Computed values

Within DFT (LDA), Mo2 Se1 Te3 [P3m1, trigonal] (+1.5% (0001) biaxial strain) is found to have a directionally averaged hole effective mass (harmonic mean) of 1.352 m₀, an E(ε) − E(0) of 5.401 meV per atom and an average of the two in-plane principal stresses (tension taken as positive) of 2.595 GPa.
Within PET-OMat-S (machine-learned potential), O3 Ru1 Sr1 [Imma, orthorhombic] (+1.5% (001) biaxial strain) is found to have an E(ε) − E(0) of 4.424 meV per atom and an average of the two in-plane principal stresses (tension taken as positive) of 3.662 GPa.